DFT results

Within DFT-r2SCAN, PaNS in P4/nmm, no. 129 is found to have an energy above hull of 0.0 meV/atom, a cohesive energy of 6.82 eV/atom, a density of 9.36 g/cm³ and a formation energy with spin-orbit coupling of -2.139 eV/atom.
Ga2TiZr6 in P-62m, no. 189 was studied in DFT-r2SCAN, where its states at the Fermi level equals 0.78 per eV per atom.
Pd2Te3 in R-3c, no. 167 was studied in r²SCAN+rVV10, where its resistivity times mean free path along worst axis equals 19.5 ×10⁻¹⁶ Ω m².
Within DFT-r2SCAN, Cu3Se2 in P-421m is found to have a mean Bader charge (Cu) of 0.41 e and a mean Bader charge (Se) of -0.62 e.
In2Pt2Rh4B in I4/mmm, no. 139 was studied in DFT-r2SCAN, where its interband ε2 (0.5 eV) equals 65, its interband ε2 (0.75 eV) equals 38, its interband ε2 (1 eV) equals 27, its interband ε2 (1.25 eV) equals 32, its interband ε2 (1.5 eV) equals 41 and its interband ε2 (2 eV) equals 27.
Within DFT-r2SCAN, Pt3Rh12Fe in P4/mmm, no. 123 is found to have an electrons per atom (filled shells, Fe 3d) of 6.4, a band centre from the Fermi level (filled shells, Fe 3d) of -3.58 eV, an electrons per atom (filled shells, Rh 4d) of 8.2, a band centre from the Fermi level (filled shells, Rh 4d) of -2.94 eV, an electrons per atom (filled shells, Pt 5d) of 8.8 and a band centre from the Fermi level (filled shells, Pt 5d) of -4.08 eV.
Within r²SCAN+rVV10, GaScCs2S4 in Fddd, no. 70 is found to have a calculated least direct gap of 3.23 eV.
Within DFT-r2SCAN, Rh2LaCa2 in Immm, no. 71 is found to have a volume of 24.8 Å³/atom.
NaKSe in Pnma, no. 62 was studied in r²SCAN+rVV10, where its electron mass (along c) equals 0.26 m_e, its electron mass (along a) equals 0.27 m_e and its electron mass (along b) equals 0.28 m_e.
Sr5P3H in P63/mcm, no. 193 was studied in r²SCAN+rVV10, where its mean electron mass equals 0.79 m_e.
BeCu2GeS4 in I-42m, no. 121 was studied in DFT-r2SCAN, where its energy of formation equals -0.59 eV/atom.
Within r²SCAN+rVV10, Bi4ThAc2La in P2/m, no. 10 is found to have a unscreened plasma energy of free electrons of 2.98 eV, a lowest plasmon of 0.79 eV, a width of clear window above plasmon of 0.33 eV, a sunlight absorbed by an opaque piece of 62 %, a daylight through a 10 nm film of 36 % and a width of hyperbolic range of 0.00 eV.